NaLi₂AsO₄ (Pmn2₁, no. 31) | DFT (r2SCAN) | density ρ: 3.21 g/cm^3 | energy relative to competing phases: -9 meV atom⁻¹ | cohesion energy: 4.33 eV atom⁻¹
seligmannite PbCuAsS₃, (101)-oriented surface | r2SCAN+rVV10 | γ_surf: 0.51 J/m^2